compound & system & theory & remark & harmonic frequency [1/cm] \\
\hline
amorphous SiO$_{2}$ with a surface OH density of 4.1 nm⁻² & band of the bend of OH bonded to Si (mixed with the Si-O stretch of OH bonded to Si; the lower in wavenumber of 2 such; one mode per cell) at the reacting site before the step O-H* + O-Hf(C5H5)(NMe2)2* → (O)2Hf(C5H5)(NMe2)* + HNMe2 (earlier: HfCp(NMe2)3 binds at O-H and loses NMe2 as HNMe2), cell covering 1.5 square nanometres & rev-vdW-DF2 & such values missed their lab check in r2SCAN+rVV10; one small patch, and a learned potential made the glass & 1047 \\